Calculated properties

Compound, Symmetry, Functional, Calculated bandgap energy [eV], expt.
CoNiIr, Imm2, HSE06, 0.00, -
BaRu2P2, I4/mmm, HSE06, 0.00, -
cubic Ga1 Nb6 Ni1, Pm3̄, r2SCAN, 0.00, -
triclinic F13 Sb2, P1̄, r2SCAN+rVV10, 0.00, -
tetragonal Al2 Cu3 Se6, I4̄2d, HSE06, 0.00, -
Cu2MgO4, Imma, r2SCAN, 0.00, -
trigonal O8 P2 Sn1 Tl2, P3̄, HSE06, 4.97, -
TlPdPu2S4, Cmcm, HSE06, 0.00, -
tetragonal bismuthyl iodide, -, HSE06, 2.33, band gap = 1.76 eV
rhombohedral Br3 Ga1 Sn1, R3c, HSE06, 3.46, -
monoclinic Pd1 Pt1 Sb2 Sc2, Pm, r2SCAN, 0.42, -
hexagonal Co1 Ge1 H1 Pa1, P6̄m2, r2SCAN, 0.00, -
KNaNbBr6, P-31c, HSE06, 1.41, -
monoclinic O5 P1 Pa1, C2/c, HSE06, 5.02, -
monoclinic Ge1 Nb2 Te4, P2₁/c, r2SCAN+rVV10, 0.10, -
orthorhombic Cu1 Pd8 Te2, Immm, r2SCAN, 0.00, -
orthorhombic B1 Ca1 Mn1 O4, Pnma, r2SCAN+U, 1.94, -
Mg2Ga2Te2S3, P-3m1, HSE06, 2.05, -
tetragonal strontium orthogermanate, I4/mmm, r2SCAN, 3.54, -
tetragonal Ba4 Sb1 Se2, I4₁/amd, r2SCAN+rVV10, 0.00, -
monoclinic Ca1 Mo2 O4, Cm, HSE06, 2.30, -
monoclinic As2 Cl1 La5 O10, C2/m, HSE06, 4.54, -
orthorhombic Mg1 Ni2 O3, Immm, HSE06, 4.85, -
rhombohedral Fe2 O18 Se6 Sr3, R3̄c, r2SCAN+U, 2.56, -